1. zinc oxide (ZnO), Cu–vacancy defect pair (Cu_Zn–V_Zn), charge -2, spin 1/2, about Cs symmetry, nucleus: Cu with 4 O at 1.82 to 2.08 Å, part of the defect and with the most spin: PBEsol on HSE06 geometries (remark: transition-metal guests' couplings missed their lab check; much of the isotropic part may be the PAW potential's error; the orbital term is left out, and may be large) isotropic ⁶³Cu hyperfine coupling a 92.1 MHz